First-principles data

Crystal	System	Method	Remark	Segregation energy from the fifth atomic layer to the top atomic layer (a covered site) (negative if favourable) [eV]	Segregation energy from the fifth atomic layer to the top atomic layer (a threefold site) (negative if favourable) [eV]	Segregation energy from the fifth atomic layer to the third atomic layer (negative if favourable) [eV]
H-covered AlN(000-1)	neutral Sb atom on N's site, H on three top atoms in four, 1.00 nm² cell	r2SCAN+rVV10	this method missed its lab check; includes a rearrangement of the surface	-4.15	-5.64	-0.31